First-principles data

Compound & Symmetry & System & Theory & Result \\
\hline
Al$_{5}$PAs$_{3}$Sb & No. 44 & - & PET-MAD-S 1.6+D3(BJ) (machine-learned potential) & elastic Debye temperature 374.4 K \\
NbSiAs & No. 129 & silicon-site copper ($\mathrm{Cu_{Si}}$), 1 out of 8 & GGA-PBE & density of states within about 0.4 eV of the Fermi level 0.338 states/eV per atom \\